Simulation summary

LaY₃O₆ [C2, no. 5], lanthanum-site dysprosium, 2a site (0, 0, 0), most favorable growth conditions for the defect | r2SCAN with HSE06 band edges (remark: further charges may be stable) | formation energy with Fermi level at valence band top (charge 0) -0.07 eV
orthorhombic SiAs₂, arsenic-site nitrogen, Wyckoff site 4g, x = 0.17, y = 0.29, z = 0, growth conditions minimizing the defect's E_form | r2SCAN+rVV10 with HSE06 band edges | formation energy with Fermi level at valence band top (charge 0) 1.53 eV